{"compound": "Pd4Si", "space_group": "P4/nbm", "method": "r2SCAN", "interband contribution to ε_2 at 0.5 eV": 64, "interband contribution to ε_2 at 0.75 eV": 47, "interband contribution to ε_2 at 1 eV": 34, "interband contribution to ε_2 at 1.25 eV": 29, "interband contribution to ε_2 at 1.5 eV": 24, "interband contribution to ε_2 at 2 eV": 15}
{"compound": "ZnPdSc2", "space_group": "P4/mmm", "method": "r2SCAN", "interband contribution to ε_2 at 3 eV": 7.3, "interband contribution to ε_2 at 5 eV": 10}